Simulation summary

harmonic transition-state theory on r2SCAN+rVV10//rev-vdW-DF2 gives the surface reaction HCOOH* → CHOH* + O* on the (211) face of rhodium at an initial methylcyclopentadienyl (MeCp) coverage of 1.7 nm⁻² (simulation cell of 1.78 nm² in the surface plane) (remark: the same calculation in rev-vdW-DF2 missed its lab check on clean surfaces' barriers; the layer has a lower arrangement that the search missed; the slab's lower magnetic state isn't used) a log10(k_1/s⁻¹), forward step, T = 200 °C of 2.9, a log10(k_1/s⁻¹), forward step, T = 300 °C of 4.5, a log10(k_1/s⁻¹), forward step, T = 400 °C of 5.6 and a log10 of the site-normalized backward rate constant in s⁻¹ at unit coverages, 300 °C of 2.5.